DFT results

(01-15) Sc5MgCo4 surface (R-3m, no. 166) by DFT-r2SCAN → surface formation energy 1.6 J/m²